Simulation summary

Calculations on the reaction Zr(CH3O)(MeCp)2(CH2)* → Zr(CH3O)(MeCp)2* + CH2* on Si-terminated ZrSi2(021) (axes c < a < b) with rev-vdW-DF2 yield a Zr-C separation at the saddle point for the dissociating bond of 3.07 Å, a transition-state imaginary-mode wavenumber with immobile slab atoms, sign dropped of 50 1/cm, a net adsorbate charge at the transition state from Bader analysis of -0.69 e and a ZPE(TS) − ZPE(reactant state) of -0.03 eV.